Calculated properties

Within LDA, the As_Se defect in GeSb2SeTe3 (#160) (under -1.5% of biaxial strain in the (0001) plane (on the ordered crystal's own axes), 1 in 4) (remark: doubtful: it includes the strain energy of another functional's geometry) is found to have a substitutional energy of 0.52 eV. Within GGA-PBEsol, a two-dimensional structure of GaSe is found to have a unit-cell parameter a of 3.752 Å and a vertical height h between the lowest and highest atoms of 4.809 Å. ZrSi2N4 (#9) was studied in SevenNet-l3i5+D3(BJ) (machine-learned potential), where its formation energy equals -1.20 eV atom⁻¹. Within HSE06@PBE, the (100) surface of GeSiO4 (P21) (8.8 Å film) is found to have a computed E_g (direct) of 6.030 eV. Within vdW-DF, the neutral B_i defect in 6R-TaS2 (24-atom cell, S-rich) (remark: doubtful: it includes the strain energy of another functional's geometry) is found to have an E_form of 1.16 eV. Zr3AlN (#63) was studied in r²SCAN, where its density of electronic states g(E) within roughly 0.4 eV on either side of the Fermi level equals 0.531 states/eV per atom. Within LDA, the (11-20) surface of Pb2SnCd2S5 (R3m) (8.0 Å film) (remark: doubtful: it includes the strain energy of another functional's geometry) is found to have a surface energy σ of 0.50 J/m2. Within GGA-PBEsol, the neutral v_O defect (next to 1 Nb and 2 V) in NbVO4 (#109) (36-atom cell, from the pure elements) is found to have an E_form of 5.34 eV.